First-principles data

Mn$_{2}$Ru$_{4}$GaGe (#166)
functional: r2SCAN meta-GGA
Mn 3d PDOS per atom integrated over occupied states: 5.5
band center ε_3d − E$_{F}$ of occupied Mn states: -2.86 eV
Ru 4d PDOS per atom integrated over occupied states: 7.5
band center ε_4d − E$_{F}$ of occupied Ru states: -2.67 eV
Ga 4s PDOS per atom integrated over occupied states: 1.1
band center ε_4s − E$_{F}$ of occupied Ga states: -7.47 eV

Sr$_{2}$Cu$_{2}$ZrS$_{5}$ (#12)
functional: r2SCAN meta-GGA
Cu 3d PDOS per atom integrated over occupied states: 9.7
mean energy of the filled copper 3d states measured from the valence band edge: -2.29 eV
Zr 4d PDOS per atom integrated over occupied states: 2.7
S 3p PDOS per atom integrated over occupied states: 5.1
mean energy of the filled sulfur 3p states measured from the valence band edge: -3.47 eV

K2CoF4 (C2/m)
functional: r2SCAN+U
K 3p PDOS per atom integrated over occupied states: 6.0
mean energy of the filled potassium 3p states measured from the valence band edge: -12.00 eV
Co 3d PDOS per atom integrated over occupied states: 7.1
mean energy of the filled cobalt 3d states measured from the valence band edge: -2.15 eV
F 2p PDOS per atom integrated over occupied states: 5.8
mean energy of the filled fluorine 2p states measured from the valence band edge: -3.54 eV

Mo$_{2}$CoRh$_{5}$ (#38)
functional: r2SCAN meta-GGA
Mo 4d PDOS per atom integrated over occupied states: 5.1
band center ε_4d − E$_{F}$ of occupied Mo states: -3.32 eV
Co 3d PDOS per atom integrated over occupied states: 7.6
band center ε_3d − E$_{F}$ of occupied Co states: -2.70 eV
Rh 4d PDOS per atom integrated over occupied states: 8.2
band center ε_4d − E$_{F}$ of occupied Rh states: -3.40 eV

Ba$_{2}$Zn$_{4}$GeSi$_{3}$ (#115)
functional: r2SCAN meta-GGA
Ge 4p PDOS per atom integrated over occupied states: 3.4
band center ε_4p − E$_{F}$ of occupied Ge states: -2.91 eV
Si 3p PDOS per atom integrated over occupied states: 3.9
band center ε_3p − E$_{F}$ of occupied Si states: -2.47 eV

Zr$_{4}$AsN$_{2}$S (#187)
functional: r2SCAN meta-GGA
Zr 4d PDOS per atom integrated over occupied states: 2.8
band center ε_4d − E$_{F}$ of occupied Zr states: -3.49 eV
As 4s PDOS per atom integrated over occupied states: 1.5
band center ε_4s − E$_{F}$ of occupied As states: -11.54 eV
As 4p PDOS per atom integrated over occupied states: 3.7
band center ε_4p − E$_{F}$ of occupied As states: -3.42 eV

La$_{2}$O$_{2}$(CO$_{3}$) (#15)
functional: r2SCAN meta-GGA
O 2p PDOS per atom integrated over occupied states: 4.7
mean energy of the filled oxygen 2p states measured from the valence band edge: -2.21 eV

LaGa$_{3}$Ge (#63)
functional: r2SCAN meta-GGA
La 5d PDOS per atom integrated over occupied states: 2.0
band center ε_5d − E$_{F}$ of occupied La states: -2.96 eV
La 4f PDOS per atom integrated over occupied states: 0.2
band center ε_4f − E$_{F}$ of occupied La states: -1.49 eV
Ga 4s PDOS per atom integrated over occupied states: 1.1
band center ε_4s − E$_{F}$ of occupied Ga states: -6.68 eV